Compound, Symmetry, Case, Method, Remark, Result
monoclinic HfO2, P21/c, "Sr on Hf's site next to interstitial H, net spin 1 μB at charge 0 and 0 μB at charge -1", DFT (r2SCAN), one charge is never the lowest (negative U); from an extrapolated curve; such values missed their lab check, "reorganisation energy λ for q = 0, starting at the q = -1 equilibrium geometry 0.91 eV; Huang–Rhys factor on the q = 0 potential energy surface, starting from the q = -1 structure 30"
β-Si3N4, P63/m, "Rh on Si's site, net spin 3 μB at charge -2 and 2 μB at charge -3, in a metastable form at charge -3", DD-r2SCAN, one charge is never the lowest (negative U); such values missed their lab check, "reorganisation energy λ for q = -2, starting at the q = -3 equilibrium geometry 0.79 eV; Huang–Rhys factor on the q = -2 potential energy surface, starting from the q = -3 structure 25; energy of the effective phonon mode at charge -2, 1D configuration coordinate for the -2/-3 transition 25 meV; reorganisation energy λ for q = -3, starting at the q = -2 equilibrium geometry 0.70 eV; Huang–Rhys factor on the q = -3 potential energy surface, starting from the q = -2 structure 23; energy of the effective phonon mode at charge -3, 1D configuration coordinate for the -2/-3 transition 23 meV"